## Zr3TiO8 (I-42m, #121)
SevenNet-l3i5 (machine-learned potential) results
volume: 11.5 A^3/atom

## W2MoSi6 (Fmmm, #69)
PET-OMAD-S (machine-learned potential) results
remark: without LO-TO splitting
highest-frequency Γ mode without LO–TO splitting: 422 cm⁻¹

## CaPbZr2O6 (Amm2, #38)
MACE-MPA-0 (machine-learned potential) results
volume: 14.7 A^3/atom

## Mg5ZnO6 (Cmmm, #65)
BLYP results
theoretical direct gap Eg,dir: 4.038 eV

## NaLaFeTaO6 (F-43m, #216)
revTPSS results
density of electronic states g(E) within roughly 0.2 eV on either side of the Fermi level: 0.380 states/eV per atom
spin polarization near the Fermi level: -100 %
max. atomic spin moment ms: 0.890 μ_B

## Mg2ZnO3 (P-6m2), +1% biaxial strain in the (0001) plane, other dimensions held
DFT-r2SCAN results
directional harmonic mean hole mass ⟨1/mh*⟩⁻¹: 1.864 m0
strain energy: 2.146 meV per atom
average of the two in-plane principal stresses (tension taken as positive): 3.189 GPa

## Li2NiH4 (I4/mmm, #139)
DFT (LDA) results
CBM effective mass: 0.40 m0

## magnesium tin nitride (R3m, #160), under an applied pressure of 2.5 GPa
DFT-PBE results
volume: 14.2 A^3/atom

## hexagonal nickel selenide (P63/mmc, #194), under an applied pressure of 5 GPa
PET-OMat-S (machine-learned potential) results
remark: without LO-TO splitting
highest-frequency Γ mode without LO–TO splitting: 245 cm⁻¹

## MgZnSn2O6 (R3, #146), (0001) plane strained biaxially by +3.6%, remaining dimensions unchanged
DFT-PBEsol results
avg. NN distance rNN: 2.084 angstrom
smallest first-neighbour distance of magnesium: 2.122 angstrom
longest Mg bond length in the first coordination shell: 2.267 angstrom

## AlB2Sb2P (P3m1, #156)
MACE-MPA-0 (machine-learned potential) results
formation energy: 0.22 eV atom⁻¹

## Ag5Ti2F13 (C2/m, #12), biaxial ε∥ = +1%, (001) plane
DFT-PBEsol results
volume: 13.5 A^3/atom

## InGaNSb (R3m, #160)
SCAN results
density of electronic states g(E) within roughly 0.2 eV on either side of the Fermi level: 0.220 states/eV per atom

## brucite-type H2CoO2
DFT (LDA) results
magnetic moment: 0.60 μ_B/atom

## K3Cd2Cl7 (I4/mmm, #139)
PET-OMat-S (machine-learned potential) results
volume: 30.2 A^3/atom

## Sr2HfTiO6 (I4/m, #87)
DFT (LDA) results
remark: doubtful: it includes the strain energy of another functional's geometry
formation energy: -3.79 eV atom⁻¹

## FeNi3Si2 (P-3m1, #164), under an applied pressure of 12 GPa
WC results
magnetic moment: 0.12 μ_B/atom

## IrPtGeSi (Pm, #6), biaxial ε∥ = -1.5%, (001) plane
BLYP results
density of electronic states g(E) within roughly 0.2 eV on either side of the Fermi level: 0.161 states/eV per atom

## GaBP2 (R3m, #160)
SevenNet-0 (machine-learned potential) results
formation energy: -0.18 eV atom⁻¹

## cesium germanium iodide (P21/m, #11)
SCAN results
remark: doubtful: it includes the strain energy of another functional's geometry
formation energy: -1.04 eV atom⁻¹

## cubic sodium magnesium fluoride
SevenNet-l3i5 (machine-learned potential) results
Voigt–Reuss–Hill shear modulus: 41.29 GPa
modulus of elasticity (Hill average): 102.8 GPa
elastic tensor component C11: 135.3 GPa
elastic tensor component C12: 32.81 GPa
elastic tensor component C44: 35.73 GPa
Poisson's ratio νH in the Hill approximation: 0.244
measured: NaMgF3 (perovskite, Pnma): shear modulus = 46.7 GPa (298 K, Voigt-Reuss-Hill average)

## Li4AgF5 (R-3m, #166)
DFT-PBE results
theoretical band gap: 2.22 eV

## SnWO5 (Pm, #6)
DFT-PBEsol results
theoretical direct gap Eg,dir: 1.098 eV

## nickel metavanadate, isolated sheet, in-plane εxx = εyy = +1%
PBEsol+U results
electron affinity (EA): 4.45 eV